DFT results

CuAg₂PS₄ (100) (space group I-4), t_film = 8.3 Å; HSE06; ionisation energy: 6.3 eV
ordered In₀.₅Ga₀.₅Se₀.₇₅Te₀.₂₅ (space group Pm), 2D sheet, N = 3 layers; PBEsol+D3(BJ) (remark: doubtful); ionisation energy: 5.6 eV
Cs4RhO4 (space group I4/m), (100) surface, 8.6 Å film; r2SCAN (remark: not the ground state); ionisation energy: 2.0 eV
potassium mercury aluminum sulfide KHg₂AlS₄ (space group I222), (001) surface, t_film = 12.7 Å; r²SCAN+D3(BJ)-ATM; ionisation energy: 6.2 eV
V₂MgO₂F₈, 2D sheet; HSE03; ionisation energy: 11.0 eV
calcium bismuth fluoride CaBi₂F₈ (space group I4/mmm), (101) surface, t_film = 10.0 Å; WC; ionisation energy: 7.7 eV
NaCsPo (100) (space group P4/nmm), t_film = 10.7 Å; TASK; ionisation energy: 3.5 eV
MgZnSn6O8, sheet; HSEsol (remark: doubtful); ionisation energy: 3.8 eV